At the HSE06 hybrid DFT level, the (V_C–Ge_C) defect complex in diamond (C) (charge +1, spin 1/2, about C2h symmetry, nucleus: C with 4 C at 1.53 to 1.54 Å, 4.46 Å from the atom with the most spin, mean of 4 alike) shows a principal ¹³C hyperfine value (smallest in size) of 2.46 MHz, a principal ¹³C hyperfine value (middle in size) of 2.59 MHz, a principal ¹³C hyperfine value (largest in size) of 4.72 MHz and a core-polarization part of the isotropic ¹³C hyperfine coupling of -0.64 MHz.